Computed values

According to rSCAN, ordered TiPtGe0.5Si0.5 (#31) (remark: doubtful: it includes the strain energy of another functional's geometry) has a heat of formation of -1.0 eV/atom. According to PET-OMAD-S (machine-learned potential), AlGa3In2P6 (#8) has a heat of formation of -0.1 eV/atom. At the PBEsol level, SnGe2HfO8 (#35) shows a heat of formation of -2.2 eV/atom. According to r²SCAN, ordered W0.5Mo0.5Se2 (#6) (remark: doubtful: it includes the strain energy of another functional's geometry) has a heat of formation of -0.6 eV/atom. At the LDA level, ordered In0.5Ga0.5As0.5Sb0.5 (#25) (remark: doubtful: it includes the strain energy of another functional's geometry) shows a heat of formation of -0.1 eV/atom. According to PET-OMAD-S (machine-learned potential), Zr4CSb4 (#139) has a heat of formation of 0.0 eV/atom. At the SevenNet-0 (machine-learned potential) level, RuTiSr3O7 (#107) shows a heat of formation of -2.6 eV/atom. At the MACE-MPA-0 (machine-learned potential) level, Al2SrSi2 (#164) shows a heat of formation of -0.3 eV/atom.